When the aqueous cleavage of the Si-Si bond of Si(OH)3-SiH3 (a cluster model of silicon) by HF2⁻ with NH4⁺ (3 further explicit waters, etchant at 1 mol/L, its parts already together, an alternative to the lowest path found, associative path) is calculated with r2SCAN-D4/SMD//B3LYP-D4 (remark: this method missed its lab check), the free energy of activation ΔG_act (25 °C, max. rise from reactants or any prior minimum) is 72.8 kJ mol⁻¹.
When the aqueous-phase reaction GeH(GeH3)(SiH3)-GeH3 + HF2⁻ (Ge–Ge cleavage, SiGe cluster model) (explicit solvation by 3 further H2O, 1 mol dm⁻³ etchant, direct mechanism involving no adduct, as an alternative to the lowest route found) is calculated with r2SCAN-D4/SMD//B3LYP-D4 (remark: this method missed its lab check; ωB97M-V's barriers for Ge and SiGe are far above those from measured etch rates), the free energy of activation ΔG_act (25 °C, max. rise from reactants or any prior minimum) is 154.3 kJ mol⁻¹.
We ran ωB97M-V/SMD//B3LYP-D4 on aqueous Si-N acid hydrolysis of Si(NHSiH3)(NH2)2-NHSiH3 (SiN cluster model) with H3O⁺ (3 additional explicit H₂O, etchant at 1 mol L⁻¹, associative reaction path) (remark: this method missed its lab check; probably overstates the barrier, as another protonated group would leave first; ωB97M-V's Si-N barriers are far below those from measured etch rates) and found that its free energy of activation ΔG_act (25 °C, max. rise from reactants or any prior minimum) is 66.8 kJ mol⁻¹ and its common logarithm of the transition-state theory (TST) rate per bond per second in 1 molar etchant at 25 °C is 1.1.
When aqueous-phase Si-N cleavage by HF + H3PO4 in SiF3-NHSiH3 (SiN cluster model) (3 additional explicit water molecules, 1 M preassociated etchant, associative pathway) is calculated with r2SCAN-D4/SMD//B3LYP-D4 (remark: this method missed its lab check; rough, as its top isn't a saddle; ωB97M-V's Si-N barriers are far below those from measured etch rates), the effective activation Gibbs energy at 25 °C (maximum rise above the lowest preceding minimum, reactants and off-path minima included) is 51.1 kJ mol⁻¹ and the per-bond log10 TST rate (rate in s⁻¹) for 1 M preassociated etchant at T = 25 °C is 3.8.
We ran PBE0-D3(BJ)/SMD//B3LYP-D4 on the aqueous oxidation of the Si-H bond of Si(OSiH3)3-H (a cluster model of silicon's native oxide) by peracetic acid with HF (+3 explicit H2O, [preassociated etchant] = 1 M, stepwise oxidation) (remark: this method missed its lab check) and found that its free energy of activation ΔG_act (25 °C, max. rise from reactants or any prior minimum) is 96.1 kJ mol⁻¹ and its per-bond log10 TST rate (rate in s⁻¹) for 1 M preassociated etchant at T = 25 °C is -4.0.
When the aqueous cleavage of the Ge-N bond of Ge(OH)3-NHGeH3 (a cluster model of germanium oxynitride) by acid hydrolysis with H3O⁺ (3 additional explicit H₂O, etchant at 1 mol L⁻¹, associative reaction path) is calculated with ωB97M-V/SMD//B3LYP-D4 (remark: this method missed its lab check), the free energy of activation ΔG_act (25 °C, max. rise from reactants or any prior minimum) is 48.1 kJ mol⁻¹, the common logarithm of the transition-state theory (TST) rate per bond per second in 1 molar etchant at 25 °C is 4.4 and the log_10 of the second-order transition-state theory rate constant per bond in M⁻¹ s⁻¹ (25 °C, dilute limit) is 7.0.
We ran PBE0-D3(BJ)/SMD//B3LYP-D4 on the reaction in which OH⁻ cleaves the Ge–F bond of [GeF4-F]⁻ dissolved in water (3 additional explicit H₂O, etchant at 1 mol L⁻¹, associative reaction path) (remark: this method missed its lab check; continuum solvation is poor at so high a charge) and found that its free energy of activation ΔG_act (25 °C, max. rise from reactants or any prior minimum) is 58.4 kJ mol⁻¹ and its common logarithm of the transition-state theory (TST) rate per bond per second in 1 molar etchant at 25 °C is 2.6.
We ran ωB97M-V/C-PCM//B3LYP-D4 on neutral Ga–As bond hydrolysis in Ga(OH)2(H2O)–AsH2 (GaAs cluster model) in water (hydrolytic cleavage in neat water with 4 additional explicit waters) (remark: this method missed its lab check; the metal has fewer neighbors than in many solids, so may react far more easily than its film; the metal may hold too few waters; ωB97M-V's barriers on metals are below measured ones) and found that its free energy of activation ΔG_act (25 °C, max. rise from reactants or any prior minimum) is 95.8 kJ mol⁻¹ and its log10 of the per-bond transition state theory rate in s⁻¹ at 25 °C in pure H2O is -4.0.